Crystal; System; Method; Remark; Result
Ni(111) on orthorhombic perovskite-structured NaTaO3(120); -; r2SCAN+rVV10 with HSE06 band edges; -; Schottky barrier height for electrons 0.50 eV
I-42d ZnSnAs2(100) on Fd-3m Ge(100), fit 3; -; r2SCAN+rVV10 with HSE06 band edges; this method missed its lab check; "valence band lineup (ZnSnAs2 measured from Ge) -0.34 eV; conduction band lineup (ZnSnAs2 measured from Ge) -0.36 eV"
Mo0.75W0.25Se2/MoTe2 vdW heterojunction; -; r2SCAN+rVV10 with HSE06 band edges; -; conduction band lineup (Mo0.75W0.25Se2 measured from MoTe2) -0.028 eV
α-Tl(10-10) deposited on cubic AlP(110); -; r2SCAN+rVV10; this method failed a lab check: work of separation; work of separation W_sep 0.58 J m-2
In0.125Al0.875N/Al0.125Ga0.875N heterojunction on GaN(0001); -; HSE06 with spin–orbit coupling; this method failed a lab check: barrier for holes; valence band lineup (In0.125Al0.875N measured from Al0.125Ga0.875N) -0.359 eV
Se-doped NiSi(100)/Si(111) interface (Se on Si site); 1.3·10¹⁴ at./cm²; r2SCAN; "an idealized interface; this method failed its lab check"; "Schottky barrier height for electrons, φ_Bn 0.28 eV; Φ_Bp 0.49 eV"
crystalline AgCu gate electrode on a-HfO2; -; r2SCAN with HSE06 band edges; "a learned potential made the glass; doubtful"; Schottky barrier height for holes 3.719 eV
rhombohedral Sb(0001) contact to cubic PbS(111); -; r2SCAN+rVV10 with HSE06 band edges; this method failed a lab check: a barrier's change between two metals on one substrate; Schottky barrier height for holes 0.33 eV